Simulation summary

At the HSE06 ΔSCF on r2SCAN+rVV10 geometries level, a C atom (bonded to 3 H and N; C-N 1.44 Å; one of 7 alike) of intact adsorbed Sn(NMe2)4 on bare, unpassivated (-111) surface of the monoclinic polymorph of HfO$_{2}$ (coverage 0.76 per nm²) (remark: not checked against measurements) shows a XPS chemical shift of C 1s relative to carbon bonded to 3 H and N in gaseous tetrakis(dimethylamino)tin of -0.79 eV. According to r2SCAN ΔSCF on r2SCAN+rVV10 geometries, a C atom (bonded to 2 H, N and C) of intact adsorbed AlH3(NEtMe2) on hydroxylated α-Al2O3(0001), with 15.3 bridging OH per nm² (coverage 0.73 per nm²) (remark: not checked against measurements) has a core-level C 1s binding-energy shift (relative to C bonded to 2 H, N and C in gaseous AlH3(NEtMe2)) of -1.18 eV, an initial-state part of the C 1s shift (relative to C bonded to 2 H, N and C in gaseous AlH3(NEtMe2)) of -0.51 eV and a final-state (screening) part of the C 1s shift (relative to C bonded to 2 H, N and C in gaseous AlH3(NEtMe2)) of -0.67 eV.